Calculated properties

| Compound | Space group | System | Theory | Remark | Harmonic average of the effective mass of holes over crystal directions [m0] |
|---|---|---|---|---|---|
| monoclinic GeO12Si4Sn | C2, #5 | -2.4% (001) biaxial strain, out-of-plane dimension fixed | RPBE | doubtful | 3.810 |
| AuInCl4 | C2/m | - | PBE+D3(BJ) | doubtful | 3.512 |